Calculated properties

PET-OMat-S (machine-learned potential) predicts that Zr3TiNi8 [Immm] (remark: doubtful: the cell and its end members may not have kept one structure) has a ΔE_mix vs. I4/mmm TiNi2 and I4/mmm ZrNi2 of 9.762 meV atom⁻¹.